DFT results

## Cu2 Ni5 Sn1 [I4/mmm]
SevenNet-0 (machine-learned potential) results
C44: 77.90 GPa
Poisson's ratio (Hill): 0.358
longitudinal wave velocity of the polycrystalline aggregate: 5.215 km/s
transverse sound velocity vt of the polycrystalline aggregate: 2.451 km/s
Debye temperature derived from elastic moduli: 356.8 K

## Mo8 Ni1 [I4/mmm]
EAM (force field) results
C44: 107.9 GPa
Poisson's ratio (Hill): 0.291
longitudinal wave velocity of the polycrystalline aggregate: 6.161 km/s
transverse sound velocity vt of the polycrystalline aggregate: 3.347 km/s
Debye temperature derived from elastic moduli: 447.7 K

## Sc4ZrCd5 [P4/mmm], on the lattice of Sc4ZrZn5
PET-OMAD-S (machine-learned potential) results
C44: 94.03 GPa
Poisson's ratio (Hill): 0.370

## Mo3 Te4 [R-3]
PET-OMat-S (machine-learned potential) results
C44: 24.38 GPa
Poisson's ratio (Hill): 0.294
longitudinal wave velocity of the polycrystalline aggregate: 2.872 km/s
transverse sound velocity vt of the polycrystalline aggregate: 1.551 km/s
Debye temperature derived from elastic moduli: 173.8 K

## Al6 Co1 Cu2 Pt1 [P3m1]
MACE-MPA-0 (machine-learned potential) results
C44: 70.02 GPa
Poisson's ratio (Hill): 0.277
longitudinal wave velocity of the polycrystalline aggregate: 6.131 km/s
transverse sound velocity vt of the polycrystalline aggregate: 3.402 km/s
Debye temperature derived from elastic moduli: 459.5 K

## Ga3 In4 P6 Sb1 [R3m]
GGA-PBEsol results
C44: 31.37 GPa
Poisson's ratio (Hill): 0.281
Vickers hardness predicted by an empirical model: 5.201 GPa
longitudinal wave velocity of the polycrystalline aggregate: 4.871 km/s
transverse sound velocity vt of the polycrystalline aggregate: 2.689 km/s
Debye temperature derived from elastic moduli: 308.0 K

## Cd3 Hg3 S1 Se5 [P3m1]
PET-MAD-S 1.6 (machine-learned potential) results
C44: 12.96 GPa
Poisson's ratio (Hill): 0.356
longitudinal wave velocity of the polycrystalline aggregate: 3.240 km/s
transverse sound velocity vt of the polycrystalline aggregate: 1.531 km/s
Debye temperature derived from elastic moduli: 167.5 K

## Al1 La12 Sn3 [P4/mmm]
MACE-MPA-0 (machine-learned potential) results
C44: 30.95 GPa
Poisson's ratio (Hill): 0.244
longitudinal wave velocity of the polycrystalline aggregate: 3.219 km/s
transverse sound velocity vt of the polycrystalline aggregate: 1.873 km/s
Debye temperature derived from elastic moduli: 195.2 K

## Pd9NiSn2 [P4/mmm]
PET-OMat-S (machine-learned potential) results
C44: 66.83 GPa
Poisson's ratio (Hill): 0.362
longitudinal wave velocity of the polycrystalline aggregate: 4.389 km/s
transverse sound velocity vt of the polycrystalline aggregate: 2.040 km/s
Debye temperature derived from elastic moduli: 272.9 K

## Al4 B1 Sb5 [I-4m2]
PET-OMAD-S (machine-learned potential) results
C44: 39.24 GPa
Poisson's ratio (Hill): 0.267
Vickers hardness predicted by an empirical model: 4.664 GPa
longitudinal wave velocity of the polycrystalline aggregate: 4.630 km/s
transverse sound velocity vt of the polycrystalline aggregate: 2.610 km/s
Debye temperature derived from elastic moduli: 289.4 K

## Hg4 S1 Se1 Te2 [I-4]
Stillinger-Weber (force field) results
C44: 20.04 GPa
Poisson's ratio (Hill): 0.347
longitudinal wave velocity of the polycrystalline aggregate: 2.974 km/s
transverse sound velocity vt of the polycrystalline aggregate: 1.439 km/s
Debye temperature derived from elastic moduli: 155.1 K

## Al1 Ga1 Ni6 Si4 [P6/mmm]
PET-OMat-S (machine-learned potential) results
C44: 79.22 GPa
Poisson's ratio (Hill): 0.259
longitudinal wave velocity of the polycrystalline aggregate: 6.856 km/s
transverse sound velocity vt of the polycrystalline aggregate: 3.910 km/s
Debye temperature derived from elastic moduli: 547.7 K

## Cd4 Se5 Sn1 [R-3m]
PET-OMat-S (machine-learned potential) results
C44: 26.11 GPa
Poisson's ratio (Hill): 0.306
longitudinal wave velocity of the polycrystalline aggregate: 3.688 km/s
transverse sound velocity vt of the polycrystalline aggregate: 1.949 km/s
Debye temperature derived from elastic moduli: 223.2 K

## Ca1 In4 Nb2 [I4/mmm]
PET-OMat-S (machine-learned potential) results
C44: 40.40 GPa
Poisson's ratio (Hill): 0.264
longitudinal wave velocity of the polycrystalline aggregate: 4.331 km/s
transverse sound velocity vt of the polycrystalline aggregate: 2.452 km/s
Debye temperature derived from elastic moduli: 286.9 K

## Hg1 S1 [R3m], keeping the CdS lattice
GGA-PBEsol results
C44: 12.00 GPa
Poisson's ratio (Hill): 0.403
longitudinal wave velocity of the polycrystalline aggregate: 3.337 km/s
transverse sound velocity vt of the polycrystalline aggregate: 1.345 km/s
Debye temperature derived from elastic moduli: 155.8 K
experiment: unstrained Hg1 S1 (cinnabar, P3121): longitudinal speed of sound = 2.4 km/s, transverse speed of sound = 1.27 km/s; unstrained Hg1 S1 (phase not stated): Debye temperature = 152 K (calorimetric, extrapolated to 0 K)

## Sb4 Ti1 Zr3 [P3m1]
SevenNet-l3i5 (machine-learned potential) results
C44: 72.82 GPa
Poisson's ratio (Hill): 0.386
longitudinal wave velocity of the polycrystalline aggregate: 4.095 km/s
transverse sound velocity vt of the polycrystalline aggregate: 1.762 km/s
Debye temperature derived from elastic moduli: 205.0 K

## Ca2 S5 Te1 Zn4 [P3]
PET-OMAD-S (machine-learned potential) results
C44: 11.46 GPa
Poisson's ratio (Hill): 0.380
longitudinal wave velocity of the polycrystalline aggregate: 4.427 km/s
transverse sound velocity vt of the polycrystalline aggregate: 1.947 km/s
Debye temperature derived from elastic moduli: 227.6 K

## MgCu2TiTe4 [I-42m]
PET-OMat-S+D3(BJ) (machine-learned potential) results
C44: 11.30 GPa
Poisson's ratio (Hill): 0.414
longitudinal wave velocity of the polycrystalline aggregate: 3.549 km/s
transverse sound velocity vt of the polycrystalline aggregate: 1.361 km/s
Debye temperature derived from elastic moduli: 151.4 K

## HfZr3Sb2As2 [P3m1]
HSE06 results
C44: 114.1 GPa
Poisson's ratio (Hill): 0.268
longitudinal wave velocity of the polycrystalline aggregate: 5.061 km/s
transverse sound velocity vt of the polycrystalline aggregate: 2.849 km/s
Debye temperature derived from elastic moduli: 337.2 K

## Mg4 Se5 Zn1 [R-3m]
SevenNet-l3i5 (machine-learned potential) results
C44: 17.64 GPa
Poisson's ratio (Hill): 0.379
longitudinal wave velocity of the polycrystalline aggregate: 4.472 km/s
transverse sound velocity vt of the polycrystalline aggregate: 1.975 km/s
Debye temperature derived from elastic moduli: 242.0 K

## VPd4Si5 [P3m1]
MACE-MPA-0 (machine-learned potential) results
C44: 30.25 GPa
Poisson's ratio (Hill): 0.434

## Co4 Ir1 Pt2 [R3m]
MACE-MPA-0 (machine-learned potential) results
C44: 91.94 GPa
Poisson's ratio (Hill): 0.298
longitudinal wave velocity of the polycrystalline aggregate: 5.180 km/s
transverse sound velocity vt of the polycrystalline aggregate: 2.780 km/s
Debye temperature derived from elastic moduli: 391.1 K

## MgSc2Ru [P4/mmm]
MACE-MPA-0 (machine-learned potential) results
C44: 49.69 GPa
Poisson's ratio (Hill): 0.268
longitudinal wave velocity of the polycrystalline aggregate: 5.095 km/s
transverse sound velocity vt of the polycrystalline aggregate: 2.868 km/s
Debye temperature derived from elastic moduli: 349.9 K

## alpha-Ta2C [P-3m1]
PET-MAD-S 1.6 (machine-learned potential) results
C44: 100.5 GPa
Poisson's ratio (Hill): 0.285
longitudinal wave velocity of the polycrystalline aggregate: 5.244 km/s
transverse sound velocity vt of the polycrystalline aggregate: 2.874 km/s
Debye temperature derived from elastic moduli: 397.5 K

## H8 Sr1 Y2 [P4/mmm]
SevenNet-l3i5 (machine-learned potential) results
C44: 21.40 GPa
Poisson's ratio (Hill): 0.269
longitudinal wave velocity of the polycrystalline aggregate: 5.021 km/s
transverse sound velocity vt of the polycrystalline aggregate: 2.825 km/s
Debye temperature derived from elastic moduli: 382.7 K

## Mn1 Nb1 O3 [R-3c]
PET-OMat-S (machine-learned potential) results
C44: 27.65 GPa
Poisson's ratio (Hill): 0.428
longitudinal wave velocity of the polycrystalline aggregate: 6.223 km/s
transverse sound velocity vt of the polycrystalline aggregate: 2.209 km/s
Debye temperature derived from elastic moduli: 325.2 K

## C4 Hf5 S1 [R-3m]
SevenNet-0 (machine-learned potential) results
C44: 109.8 GPa
Poisson's ratio (Hill): 0.277
longitudinal wave velocity of the polycrystalline aggregate: 5.470 km/s
transverse sound velocity vt of the polycrystalline aggregate: 3.037 km/s
Debye temperature derived from elastic moduli: 423.4 K

## NaPuCO5 [P63/mmc]
MACE-MPA-0 (machine-learned potential) results
C44: 9.13 GPa
Poisson's ratio (Hill): 0.341
longitudinal wave velocity of the polycrystalline aggregate: 3.301 km/s
transverse sound velocity vt of the polycrystalline aggregate: 1.623 km/s
Debye temperature derived from elastic moduli: 223.5 K

## Ag4 Ge1 [P4/nbm]
PET-OMAD-S (machine-learned potential) results
C44: 26.38 GPa
Poisson's ratio (Hill): 0.425
longitudinal wave velocity of the polycrystalline aggregate: 3.511 km/s
transverse sound velocity vt of the polycrystalline aggregate: 1.265 km/s
Debye temperature derived from elastic moduli: 164.4 K

## V2FePt5 [P-4m2]
MACE-MPA-0 (machine-learned potential) results
C44: 138.9 GPa
Poisson's ratio (Hill): 0.297
longitudinal wave velocity of the polycrystalline aggregate: 4.830 km/s
transverse sound velocity vt of the polycrystalline aggregate: 2.595 km/s
Debye temperature derived from elastic moduli: 353.5 K

## Li1 Mg1 Ni1 Pb1 [F-43m]
GGA-PBEsol results
C44: 58.65 GPa
Poisson's ratio (Hill): 0.257
longitudinal wave velocity of the polycrystalline aggregate: 3.988 km/s
transverse sound velocity vt of the polycrystalline aggregate: 2.281 km/s
Debye temperature derived from elastic moduli: 298.7 K

## Ba1 La1 Mn1 O4 [I4mm]
PET-OMat-S (machine-learned potential) results
C44: 62.45 GPa
Poisson's ratio (Hill): 0.269
longitudinal wave velocity of the polycrystalline aggregate: 5.163 km/s
transverse sound velocity vt of the polycrystalline aggregate: 2.902 km/s
Debye temperature derived from elastic moduli: 390.1 K